{"compound": "monolayer α-In2Se3", "system": "with +4% biaxial strain applied, after relaxing an initially polar structure, 4-fold metal sites below 6-fold metal sites", "method": "LDA", "remark": "not checked against measurements", "lattice constant [Å]": 4.144, "thickness between its outer atomic planes [Å]": 6.49, "height of the middle anion above the metals' mean [Å]": 0.459, "out-of-plane 2D polarization (positive upward) [pC/m]": -10.58, "electrostatic potential step (vacuum above minus below) [V]": -1.194, "mean in-plane 2D stress (positive if tensile) [N/m]": 3.42}
{"compound": "interstitial O in amorphous In-Ga-Zn oxide (In:Ga:Zn = 2:1:3)", "system": "at a site where it rests at charge 0 as a peroxide ion, with O bonded to Ga at 1.91 Å, In at 2.38 Å, and O bonded to Zn at 2.01 Å, Zn at 2.02 Å, Zn at 2.15 Å, Fermi level at the conduction band minimum, against ½O2", "method": "HISS", "remark": "a learned potential made the glass; not checked against measurements, and a related check on crystals missed; one site in one model; includes a lasting rearrangement of the glass", "formation energy (charge -2) [eV]": -1.64}
{"compound": "Mo adatom at a close-packed Ir(100) step", "method": "PBEsol", "remark": "the same calculation in r2SCAN+rVV10 missed its lab check on barriers", "hopping barrier on the upper terrace [eV]": 1.374, "hopping barrier along the step's foot [eV]": 1.175, "barrier for descending the step by a hop, from its upper edge [eV]": 1.948, "Ehrlich-Schwoebel barrier by a hop (descent saddle less terrace saddle) [eV]": 0.795, "barrier for descending the step by exchange, from its upper edge [eV]": 1.203, "Ehrlich-Schwoebel barrier by exchange (descent saddle less terrace saddle) [eV]": 0.051}
{"compound": "ordinary oxygen site in the vicinity of the interface of amorphous Al2O3 on amorphous InGaZnO4", "system": "0.2 Å into the amorphous InGaZnO4 from interface 1, total charge +1, reaction: O-H → H on another O, sought towards the channel's middle", "method": "r2SCAN + harmonic transition-state theory", "remark": "one path at one site in one model; only H's modes are counted; no tunnelling; not checked against measurements", "kinetic isotope effect on the reverse rate, hydrogen over deuterium (at 125 °C)": 3.7, "kinetic isotope effect on the reverse rate, hydrogen over deuterium (at 400 °C)": 2.3}
{"compound": "O vacancy near the interface of SiO2 on Si-strained Si0.75Ge0.25(001)", "system": "2.0 Å into the amorphous SiO2 from interface 1, total charge 0, reaction: Si-Si + H2 → Si-H + H-Si", "method": "r2SCAN+rVV10", "remark": "one path at one site in one model; may include a change elsewhere in the stack; the reactants have a lower arrangement; not checked against measurements", "energy of the initial state relative to the neutral site alone and H2 in the gas [eV]": 0.11}
{"compound": "aqueous conversion of [Sn(C2H6O7P2)(OH)2(H2O)2] (octahedral, singlet, ligand bound by 2 phosphoryl O, protonated at alcohol O and phosphoryl O ×2) to [Sn(C2H7O7P2)(OH)3(H2O)2] (octahedral, singlet, ligand bound by 1 phosphoryl O, protonated at alcohol O and phosphoryl O ×3)", "system": "balanced by liquid water; ligand, in any protonation state: 1-hydroxyethane-1,1-diphosphonate", "method": "r2SCAN-D4/SMD//B3LYP-D4 with no outer waters", "remark": "not checked against measurements", "standard Gibbs energy change at 25 °C [kJ/mol]": 23.3}
{"compound": "O vacancy near the Al2O3/cation-terminated In0.5Ga0.5As(001) interface", "system": "4.5 Å into the amorphous Al2O3 from interface 2, the lower cation-terminated (001) face of In0.5Ga0.5As against Al2O3, at a site bonded to 3 Al", "method": "TASK", "remark": "one site in one model; shallow levels aren't counted; a lower structure may be missing", "stable charge across the gap of In0.5Ga0.5As [e]": 2}
{"compound": "oxygen vacancy with incorporated sulfur near the interface between amorphous HfO2 and the amorphous In3GaZn2O8 beneath it", "system": "0.1 Å from interface 1 on the amorphous HfO2 side", "method": "HISS", "remark": "one site in one model; a metastable level in HSE06; the glass itself may hold the carrier; includes a wider rearrangement of the stack; the same calculation in HSE06 missed its lab check", "transition level above valence band of amorphous In3GaZn2O8 (+4/+3) [eV]": 2.28, "transition level above valence band of amorphous In3GaZn2O8 (+2/+1) [eV]": 2.86}
{"compound": "isolated neutral Kr–Ru diatomic system", "system": "ΔE = E_pair − ΣE_atom, lowest electronic state identified", "method": "scalar-relativistic CCSD(T)", "remark": "not checked against measurements", "interaction energy (3 Å apart) [eV]": 0.075, "interaction energy (3.25 Å apart) [eV]": 0.020}
{"compound": "GeH4 adsorbed on H-terminated Si(111), with one H on each top Si atom", "system": "molecularly adsorbed at 0.87 per nm²", "method": "rev-vdW-DF2//r2SCAN+rVV10", "remark": "not checked against measurements", "adsorption energy (negative if bound) [eV]": -0.14}
{"compound": "gas-phase dissociative electron attachment e⁻ + ZnMe(CF3) → Zn(CF3)⁻ + CH3", "method": "PBE0-D3(BJ)//ωB97X-D3(BJ)", "remark": "not checked against measurements", "thermochemical threshold energy at 0 K [eV]": 1.41}
{"compound": "c-BP", "system": "point defect La_B", "method": "DD-RSH-CAM", "distance from the La atom to its nearest neighbour, P (charge +1) [Å]": 2.50, "displacement of the La atom from the lattice site (charge +1) [Å]": 0.82, "distance from the La atom to its nearest neighbour, P (charge 0) [Å]": 2.56, "displacement of the La atom from the lattice site (charge 0) [Å]": 0.83}
{"compound": "amorphous InGaZnO4", "system": "Zn atom (bonded to 5 O; 3.92 Å from the defect) at an O vacancy holding one H (charge -1; as H on metal; the missing O was bonded to 1 In and 3 Zn; nearest metals In at 1.4 Å, Zn at 2.2 Å, Zn at 2.4 Å, Zn at 3.0 Å and In at 3.2 Å)", "method": "HSE06 on r2SCAN geometries", "remark": "such values missed their lab check; a learned potential made the glass; metals trap two of the electrons, and in HSE06 such forms are almost never as stable as charge +1; includes a lasting rearrangement of the glass", "quadrupole coupling C_Q of ⁶⁷Zn [MHz]": 26.3}
{"compound": "polar orthorhombic (Pca21) ZrO2 with Sb on 18.8% of the cation sites and compensating vacancies on 4.69% of the O sites", "system": "fully relaxed Zr26Sb6O61 supercell, one special quasi-random structure", "method": "PBEsol", "remark": "not checked against measurements", "lattice constant a [Å]": 5.331, "lattice constant b [Å]": 5.093, "lattice constant c [Å]": 5.128}
{"compound": "gaseous AsMe2(SMe)", "system": "name: (methanethiolato)dimethylarsine", "method": "B2GP-PLYP-D3(BJ)//ωB97X-D3(BJ)", "remark": "not checked against measurements", "vertical ionization energy [eV]": 8.43, "adiabatic ionization energy [eV]": 7.87}
{"compound": "the gas-phase ion-pair formation e⁻ + (CF3)2CHOH → CF3CH(O)CF3⁺ (rearranged) + H⁻ + e⁻", "system": "parent molecule: hexafluoroisopropanol", "method": "r2SCAN-D4//ωB97X-D3(BJ)", "remark": "not checked against measurements", "thermochemical threshold energy at 0 K [eV]": 11.94}
{"compound": "N in place of O at the 180° domain wall on (110) in polar orthorhombic (Pca21) HfO2", "system": "with the tetragonal pattern reversed and the polar layers in register, charge -1, defect at (0.25, 0.75, 0.25) of the non-polar parent's cell, 3-fold O site, one defect per 73 Å² of wall, wall moving with oxygen crossing the cation plane", "method": "LDA on r2SCAN+rVV10 geometries", "remark": "not checked against measurements; depends on the cell's width; uncorrected for its images' field, which can attract the wall", "barrier for the wall to step through the defect (easier direction) [eV]": 0.242, "barrier for the wall to step through the defect (harder direction) [eV]": 0.304, "highest overall climb for the wall to pass the defect (easier direction) [eV]": 0.332, "highest overall climb for the wall to pass the defect (harder direction) [eV]": 0.332}
{"compound": "the reaction CH2* → CH* + H* on Ru(10-15)", "method": "harmonic transition-state theory on RPBE//rev-vdW-DF2", "log10 of the forward rate constant in s⁻¹ (200 °C)": 10.5, "log10 of the forward rate constant in s⁻¹ (300 °C)": 11.0, "log10 of the forward rate constant in s⁻¹ (400 °C)": 11.3, "log10 of the backward rate constant in s⁻¹ (300 °C, per site at unit coverages)": 5.9}
{"compound": "amorphous indium gallium zinc oxide with an atomic ratio of In:Ga:Zn = 3:2:1", "system": "O atom (bonded to 2 In and 1 Ga; 3.28 Å from the defect) at an O vacancy (charge +2; the missing O was bonded to 4 In; nearest metals In at 2.4 Å, In at 2.6 Å, In at 2.6 Å, In at 2.7 Å and Ga at 3.8 Å)", "method": "LAK on r2SCAN geometries", "remark": "such values missed their lab check; a learned potential made the glass", "quadrupole coupling C_Q of ¹⁷O [MHz]": 5.11}
{"compound": "dissociation of IrOI into IrI and O in the gas phase", "method": "ωB97M-V//ωB97X-D3(BJ)", "remark": "not checked against measurements; unsure, as CCSD(T) disagrees; a ground state's spin is unsure; spin-contaminated", "bond dissociation energy at 0 K [eV]": 4.60}
{"compound": "SrAg2Ge2", "space_group": "I4/mmm", "system": "r2SCAN structure", "method": "r2SCAN", "mean Fermi velocity [×10⁵ m/s]": 9.10}
{"compound": "amorphous indium gallium zinc oxide with an atomic ratio of In:Ga:Zn = 1:1:4", "system": "Zn atom (bonded to 5 O; 2.99 Å from the defect) at interstitial H (charge -1; as a hydroxyl; nearest metals Zn at 2.5 Å, In at 2.5 Å, Zn at 2.6 Å, Zn at 2.6 Å and In at 2.7 Å)", "method": "HSE06 on r2SCAN geometries", "remark": "such values missed their lab check; a learned potential made the glass; it may ionize in a larger cell; metals trap two of the electrons, and in HSE06 such forms are almost never as stable as charge +1; includes a lasting rearrangement of the glass; the sign means little, as η is near 1", "quadrupole coupling C_Q of ⁶⁷Zn [MHz]": 21.1}
{"compound": "polar orthorhombic (Pca21) Hf0.5Zr0.5O2 with Ti on 6.25% of the cation sites", "system": "(001) film at +3% biaxial strain, one quasi-random Hf15Zr15Ti2O64 cell, uniform polarization reversal through the tetragonal structure", "method": "r2SCAN+rVV10", "remark": "not checked against measurements; the tetragonal structure is no minimum here, so the path may pass by others", "energy of the reversed state relative to the start, with the dopants left in place [meV per formula unit]": 3.1, "spontaneous polarization (half the charge switched along c) [μC/cm²]": 37.1}
{"compound": "initial complex formed between MoOF4 and N2H4 in the gas phase before protolytic cleavage to MoO(NH2NH)F3 and HF", "system": "multiplicity: singlet", "method": "ωB97X-D3(BJ)", "entropy at 298 K and 1 bar relative to the separated reactants [J/(mol K)]": -152.6, "total Hirshfeld charge on the first reactant's atoms [e]": -0.20}